Computed values

A neutral Pt vacancy in RuPt (space group P-6m2) (36-atom cell, Pt-rich) was studied in PET-MAD-S 1.6 (machine-learned potential), where its E_f equals 0.96 eV. Within PBE+D3(BJ), the (11-20) facet of trigonal In2NP (space group P3m1) (t_film = 7.6 Å) is found to have an EA of 4.55 eV.